Calculated properties

cesium manganese oxide (Cs3Mn2O4) (P2_1/c) was studied in r2SCAN+U, where its electron density of states mass equals 13 m_e, its effective density of conduction states at 300 K equals 1.2e+21 per cm³, its distance to the next conduction band of its spin equals 0.00 eV, its hole mass equals 9.3 m_e, its hole density of states mass equals 8.6 m_e and its effective density of valence states at 300 K equals 6.3e+20 per cm³.
Within r2SCAN, kaliochalcite (KCu2H3S2O10) is found to have an electron density of states mass of 25 m_e, an effective density of conduction states at 300 K of 3.1e+21 per cm³, a distance to the next conduction band of its spin of 3.49 eV, a hole mass of 8.3 m_e, a hole density of states mass of 7.9 m_e and an effective density of valence states at 300 K of 5.5e+20 per cm³.
K3NpSb2Se6 (C2/m) was studied in r2SCAN+rVV10, where its electron density of states mass equals 1.1 m_e, its effective density of conduction states at 300 K equals 3.1e+19 per cm³, its distance to the next conduction band of its spin equals 0.30 eV, its hole mass equals 36 m_e, its hole density of states mass equals 12 m_e and its effective density of valence states at 300 K equals 1e+21 per cm³.
Within r2SCAN, potassium cadmium fluoride (K2CdF4) (Pbam) is found to have an electron density of states mass of 0.60 m_e, an effective density of conduction states at 300 K of 1.2e+19 per cm³, a distance to the next conduction band of 0.92 eV, a hole mass of 11 m_e, a hole density of states mass of 8.3 m_e and an effective density of valence states at 300 K of 6e+20 per cm³.